{"compound": "NbCrTe5", "space_group": "P21/m", "system": "(010) surface, 5.7 Å film", "method": "PBEsol", "IP [eV]": 4.55}
{"compound": "Ge2 Sr1 Zn2(100) slab", "space_group": "P4/nmm", "system": "t_film = 8.7 Å", "method": "LDA", "remark": "doubtful: it includes the strain energy of another functional's geometry", "surface energy σ [J/m²]": 0.94}
{"compound": "B6 Nb1 Sc2", "space_group": "P6/mmm", "system": "carbon on the boron site, doped with 8.33% carbon", "method": "r2SCAN", "remark": "doubtful: the average over energy may be far from the value at the Fermi level itself, and can even change the other way", "near-Fermi-level density of states (DOS, window half-width ≈ 0.4 eV) [states/eV per atom]": 0.112}
{"compound": "In1 Ti1", "space_group": "Pmma", "method": "PET-OMat-S (machine-learned potential)", "atomic volume [Å³/atom]": 19.5}
{"compound": "Ge1 Si1 Sn2(10-10) slab", "space_group": "P-3m1", "system": "H-capped slab of thickness 11.0 Å", "method": "HSE12s", "computed band gap [eV]": 0.00}
{"compound": "C1 Ge4", "space_group": "R-3m", "system": "arsenic on the germanium site (site 3 of 4), 1 out of 24", "method": "HSE06", "near-Fermi-level density of states (DOS, window half-width ≈ 0.4 eV) [states/eV per atom]": 0.129}
{"compound": "Mn1 Pt6 Y1", "space_group": "P4/mmm", "system": "iron on the platinum site (next to 8 Pt and 4 Y), 1 out of 24", "method": "BEEF-vdW", "remark": "doubtful: it includes the strain energy of another functional's geometry", "substitution energy E_sub [eV]": 1.24}
{"compound": "Ca4 Mg1 S1 Te4", "space_group": "Immm", "method": "PBEsol", "S-wave velocity of the polycrystalline material [km/s]": 2.548, "θD from elastic constants [K]": 275.4}
{"compound": "As1 Co1 O6 Sr1", "space_group": "P312", "method": "r2SCAN", "highest spin moment of any atom [μB]": 1.337}
{"compound": "Cu1 Hf1 Ni2", "space_group": "I4/mmm", "method": "PET-OMat-S (machine-learned potential)", "Voigt–Reuss–Hill shear modulus [GPa]": 64.59, "Young's modulus (Voigt–Reuss–Hill average) [GPa]": 171.3, "c11 [GPa]": 213.6, "c12 [GPa]": 138.0, "c13 [GPa]": 138.2, "c33 [GPa]": 221.2}
{"compound": "Al3 Pd1 Sr1(100) slab", "space_group": "I4mm", "system": "t_film = 8.7 Å", "method": "PBEsol", "surface energy σ [J/m²]": 1.11}
{"compound": "VCo3", "space_group": "Pm-3m", "system": "Ga substituting for Co, 1 in 24", "method": "HSE06", "near-Fermi-level density of states (DOS, window half-width ≈ 0.4 eV) [states/eV per atom]": 0.344}